PBEsol with a finer k-mesh on r2SCAN+rVV10 geometries gives a w-Al0.67Sc0.33N(0001) capacitor (Mo(110) electrodes, shorted, V = 0) (8 cation planes thick, ordered alloy with zigzag chains of the rarer cation, bcc Mo strained to fit the film, single domain, with Si in place of all the outermost cations at its top interface, polarized away from the top interface) (remark: the same calculation in HSE06 missed its lab check; an interface reacted) an electron barrier (interface that the polarization points away from) of 0.55 eV, an electron barrier (interface that the polarization points toward) of 1.08 eV, a hole barrier (interface that the polarization points away from) of 2.14 eV and a hole barrier (interface that the polarization points toward) of 1.61 eV.
LDA on r2SCAN+rVV10 geometries predicts that the TiN/o-Hf0.5Zr0.5O2/TiN stack in short circuit ((001)-oriented Pca2_1 film, Ti-terminated (111) electrodes) (8 cation planes thick, ordered alloy, rock-salt TiN strained to fit the film, abrupt single-domain model, polarization counted from cubic fluorite, with Mo in place of the metal of the electrode's first plane at its top interface, polarized toward the top interface) (remark: the same calculation in HSE06 missed its lab check) has an electron barrier (interface that the polarization points away from) of 0.77 eV, an electron barrier (interface that the polarization points toward) of 1.65 eV, a hole barrier (interface that the polarization points away from) of 3.24 eV and a hole barrier (interface that the polarization points toward) of 2.36 eV.